Calculated properties

- Ta₂RuCu (Cmmm, No. 65): GAM formation enthalpy 0.0 eV per atom
- ZrNb₂Pd₃Zn₆ (Imm2, No. 44): DFT-PBEsol formation enthalpy -0.3 eV per atom